Compound	System	Method	Remark	Result
hydroxylated bixbyite Y$_2$O$_3$(111) with a bridging OH coverage of 3.1 per nm², in which 2.1 OH per nm² have been replaced by Br	1.94 nm² cell	r2SCAN+rVV10	from a provisional projection	mean ICOHP of the intact back bonds to O before the modification (surface Y bonded to 1 Br of the added atoms) -3.67 eV; mean ICOHP of the intact back bonds to O after the modification (surface Y bonded to 1 Br of the added atoms) -3.74 eV
tetragonal SrTiO$_3$(001) with a TiO$_2$ top layer, initially bare, after 5.0 HBr per nm² are adsorbed	1.21 nm² cell	r2SCAN+rVV10	a rebuilt layer, which a real surface needn't reach; from a provisional projection	mean ICOHP of the intact back bonds to O before the modification (surface Ti bonded to 1 Br of the added atoms) -4.91 eV; mean ICOHP of the intact back bonds to O after the modification (surface Ti bonded to 1 Br of the added atoms) -4.58 eV
(0001) surface of hexagonal La$_2$O$_3$, initially bare, after adsorbing 7.5 HCl per square nanometre	1.20 nm² cell	r2SCAN+rVV10	a rebuilt layer, which a real surface needn't reach; from a provisional projection	mean ICOHP of the intact back bonds to O before the modification (lifted surface La bonded to 4 Cl of the added atoms) -2.80 eV; mean ICOHP of the intact back bonds to O after the modification (lifted surface La bonded to 4 Cl of the added atoms) -4.42 eV
a rearranged form of bare monoclinic ZrO2(001), after adsorbing 5.6 HCl per nm²	1.07 nm² cell	r2SCAN+rVV10	a rebuilt layer, which a real surface needn't reach; from a provisional projection	mean ICOHP of the intact back bonds to O before the modification (surface Zr bonded to 1 Cl of the added atoms) -4.79 eV; mean ICOHP of the intact back bonds to O after the modification (surface Zr bonded to 1 Cl of the added atoms) -4.50 eV
initially bare C-type (bixbyite) In$_2$O$_3$(111) after HCl adsorption to a surface coverage of 6.8 per square nanometer	1.78 nm² cell	r2SCAN+rVV10	a rebuilt layer, which a real surface needn't reach; from a provisional projection	mean ICOHP of the intact back bonds to O before the modification (lifted surface In bonded to 3 Cl of the added atoms) -4.16 eV; mean ICOHP of the intact back bonds to O after the modification (lifted surface In bonded to 3 Cl of the added atoms) -3.83 eV
initially bare α-Al2O3(1-102), after replacing 1.6 O per nm² by 2 Br each	1.22 nm² cell	r2SCAN+rVV10	a rebuilt layer, which a real surface needn't reach; from a provisional projection	mean ICOHP of the intact back bonds to O before the modification (surface Al bonded to 1 Br of the added atoms) -5.00 eV; mean ICOHP of the intact back bonds to O after the modification (surface Al bonded to 1 Br of the added atoms) -4.80 eV